Computed values

Calculations on AgAl$_2$S$_4$ [P-42m, tetragonal] (+1% biaxial strain in the (001) plane) with HISS yield a calculated band gap of 0.00 eV.

With mBJ, we obtain for Sr$_2$CoH$_5$ [I4mm, tetragonal] a calculated band gap of 0.62 eV.

With OFR2, we obtain for LaPtAl [C2/m, monoclinic] a calculated band gap of 0.00 eV.

With rVV10, we obtain for Na$_2$BaSiSe$_4$ [I-42m, tetragonal] a calculated band gap of 2.06 eV.

Calculations on ordered Sn$_{0.5}$Ge$_{0.5}$Se [Pm, monoclinic] with SCAN yield a calculated band gap of 0.84 eV.

With HSE06, we obtain for LiClF [I4/mmm, tetragonal] a calculated band gap of 2.68 eV.

With v2-sregTM, we obtain for Y$_2$NiPdGa [Imm2, orthorhombic] (on the lattice of Y2NiPdSi) a calculated band gap of 0.00 eV.

With DD-r²SCANH, we obtain for CH7N7O4 [Pc] (at 1.5 GPa) a calculated band gap of 5.60 eV.

With PBEsol+U, we obtain for Be$_2$Zn$_3$S$_5$ [R3m, rhombohedral] a calculated band gap of 2.78 eV.

With PBEsol, we obtain for PbB$_2$ZrO$_6$ [R-3, rhombohedral] (at 8 GPa) a calculated band gap of 3.61 eV.

With HSE06+D3(BJ), we obtain for ZrPt$_2$Se$_6$ [C2/m, monoclinic] a calculated band gap of 0.94 eV.

With SOGGA, we obtain for TaAs2 [C2/m] (-3% uniaxial strain along [010]) a calculated band gap of 0.00 eV.